Calculated properties

Calculations on a neutral Cd-site vacancy (V_Cd) in FrCdCl3 [Pm-3m, #221] (40-atom supercell, elemental reference states) with HSE06 (remark: doubtful: it includes the strain energy of another functional's geometry) yield an E_f of 6.29 eV.
Calculations on the (100) face of Pu2Ni2In [P4/mbm, #127] (film thickness 14.2 Å) with v2-sregTM (remark: not the ground state) yield a magnetization M of 2.06 μB/atom.
Calculations on Fe2IrAl3 [P4/mmm, #123] with PBEsol yield a near-Fermi-level density of states (DOS, window half-width ≈ 0.2 eV) of 0.682 states/eV per atom, a spin polarization near EF of -63.76 %, a shear modulus (VRH average) of 126.1 GPa, an aggregate Young's modulus Y (VRH) of 314.7 GPa, an elastic tensor component C11 of 341.6 GPa and an elastic tensor component C12 of 136.1 GPa.
With MACE-MPA-0 (machine-learned potential), we obtain for KFeCl4 [P21/c] (remark: without LO-TO splitting) a highest-frequency Γ mode without LO–TO splitting of 381 cm-1.
Calculations on As substituting for Se (next to 3 Cr and 1 In) in InCr4CoSe8 [I-4m2] (1 in 16) with PBEsol yield a near-Fermi-level density of states (DOS, window half-width ≈ 0.4 eV) of 0.421 states/eV per atom, a spin polarization near EF of 73.40 %, a net spin magnetic moment per cell of 18.67 μ_B and a max. atomic spin moment ms of 2.850 μ_B.
With r2SCAN, we obtain for Ag5Te2Se [C2/c, #15] a near-Fermi-level density of states (DOS, window half-width ≈ 0.4 eV) of 0.368 states/eV per atom.
Calculations on Ga on the Ge site (Ga_Ge) (site 1 of 3) in Ge5Si7 [P2, #3] (1 out of 10) with r2SCAN yield a substitution energy of 0.45 eV.
Calculations on Ru on the Nb site (Ru_Nb) in fergusonite LaNbO4 (25% Ru-doped) with PBEsol yield a net spin magnetic moment per cell of 1 μ_B and a max. atomic spin moment ms of 0.504 μ_B.